Computed values

crystal & symmetry & method & remark & total magnetic moment per atom [μB per atom] \\
\hline
BaLa3Sn2 & P4/nmm & GGA-PBE & - & 0.0 \\
B2 TaRu & Pm-3m & GGA-PBE & - & 0.0 \\
Ga₂Pd₃Ba & P6/mmm, hexagonal & r2SCAN meta-GGA & - & 0.0 \\
BiPa₃ & I4/mmm, tetragonal & r²SCAN+rVV10 & - & 0.0 \\
AgBaGe & P6₃/mmc, hexagonal & r2SCAN meta-GGA & - & 0.0 \\
PtY₂La & Pnma, orthorhombic & r2SCAN meta-GGA & - & 0.2 \\
YSF & P6₃mc, hexagonal & r²SCAN+D4 & - & 0.0 \\
NdRhCuGe2 & Cmme & r2SCAN meta-GGA & 4f moments left out & 0.0 \\
B1 KBr & - & r²SCAN+rVV10 & - & 0.0 \\
C₁₁H₉O₁₀ & P3̄, trigonal & r2SCAN meta-GGA & - & 0.0 \\
MgCaSrAs₂ & Cmc2₁, orthorhombic & r²SCAN+rVV10 & - & 0.0 \\
Na2Pt2O3 & P41212 & r2SCAN meta-GGA & - & 0.0 \\
CuI & P4₂/mnm, tetragonal & r²SCAN+rVV10 & - & 0.0 \\
Rh₂Ge₃O₁₀ & C2/m, monoclinic & r2SCAN meta-GGA & - & 0.0 \\
Ag₄Nd₃Si₄ & Immm, orthorhombic & r2SCAN meta-GGA & 4f moments left out & 0.0 \\
NiMgF₆ & R3̄, rhombohedral & r2SCAN meta-GGA & - & 0.0 \\
Pt₃YS₄ & Pm3̄n, cubic & r²SCAN+rVV10 & - & 0.0 \\
TaAg₂NaTe₄ & I4̄2m, tetragonal & r²SCAN+rVV10 & - & 0.0 \\
Al₃AuRu₂ & P4/mmm, tetragonal & r2SCAN meta-GGA & - & 0.0 \\
Zn₂BaF₆ & P3̄1m, trigonal & r2SCAN meta-GGA & - & 0.0 \\
tetragonal Pb₂CsCl₅ & - & r2SCAN meta-GGA & - & 0.0 \\
HgBi₂Te₄ & R3̄m, rhombohedral & vdW-DF3-opt2 & - & 0.0 \\
B2 AgY & - & r2SCAN meta-GGA & - & 0.0 \\
Ce₂BaK₂As₄ & R3̄m, rhombohedral & r²SCAN+rVV10 & - & 0.0 \\
Zr₈P₉Se₇ & P4mm, tetragonal & r²SCAN+rVV10 & - & 0.0 \\
MgCaCl₄ & P2/m, monoclinic & r²SCAN+rVV10 & - & 0.0 \\
CuBSeS & I2₁2₁2₁, orthorhombic & r2SCAN meta-GGA & - & 0.0 \\
Na2Sn2O3 & Pmc21 & r2SCAN meta-GGA & - & 0.0 \\
SbB₃O₆ & C2, monoclinic & r2SCAN meta-GGA & - & 0.0 \\
Ti₄In₂N₅ & P3̄m1, trigonal & r2SCAN meta-GGA & - & 0.0 \\
CrZnO₄ & Cmcm, orthorhombic & r²SCAN+rVV10 & - & 0.0 \\
TaS₂I₂ & C2/m, monoclinic & HSE06+D3 & - & 0.0 \\